{"formula": "BiCs3", "sg": "Fm-3m", "xc": "PBE", "volume [Å³/atom]": 54}
{"formula": "TaWCo", "sg": "P3m1", "xc": "PET-OMat-S (machine-learned potential)", "volume [Å³/atom]": 15}